At the DFT-PBEsol level, Ta2CuAl3 (R-3m) shows an E_f of -0.4 eV atom⁻¹.
According to SevenNet-l3i5 (machine-learned potential), Ta4Cu3 (P6/mmm) has a modulus of rigidity (Hill average) of 59.57 GPa, a Young's modulus E in the Hill approximation of 160.8 GPa, a C11 of 265.5 GPa, a C12 of 146.1 GPa, a C13 of 117.4 GPa and a C33 of 310.4 GPa.